DFT results

r²SCAN run on forsterite (Mg2SiO4) (space group Pnma), (010) surface, ending in half a plane of Mg over O finished: surface energy = 1.67 J/m²
r²SCAN run on alpha-NbPt3, (100) facet, top layer NbPt3, then NbPt3 finished: surface energy = 1.95 J/m²
r²SCAN run on Ca2Pt2Ag (space group Immm, no. 71), (101) facet, top layer half a layer of Ag, then Ca finished: surface energy = 1.03 J/m²
r2SCAN+rVV10 run on GeSb4S7 (space group P2_1/m, no. 11), (101) facet, top layer half a layer of S, then half a layer of S and SbS finished: surface energy = 0.26 J/m²
r2SCAN+rVV10 run on TlNdTe2 (space group R-3m, no. 166), (10-110) facet, top layer Te, then TlNd finished: surface energy = 0.44 J/m²
r²SCAN run on La2Au4GeSi3 (space group P-4m2), (001) surface, ending in half a plane of Au over Si finished: surface energy = 1.28 J/m²
r²SCAN run on AlB2-type HfB2, (10-11) facet, top layer B, then Hf finished: surface energy = 3.05 J/m²
r²SCAN run on BaAg2S2 (space group P-3m1, no. 164), (10-11) facet, top layer Ag, then S finished: surface energy = 0.29 J/m²
r2SCAN+rVV10 run on Sr3In2P4 (space group Pnnm, no. 58), (110) facet, top layer P, then In, Sr and P finished: surface energy = 0.86 J/m²
r²SCAN run on RuAl2 (space group I4/mmm), (110) surface, ending in RuAl2 over RuAl2 finished: surface energy = 1.93 J/m²
r²SCAN run on ErCoSi (space group Pnma, no. 62), (100) facet, top layer Si, then Co finished: surface energy = 1.92 J/m²
r²SCAN run on NaBaPdH3 (space group P6_3/mmc, no. 194), (0001) facet, top layer half a layer of Na, then BaPdH3 finished: surface energy = 0.51 J/m²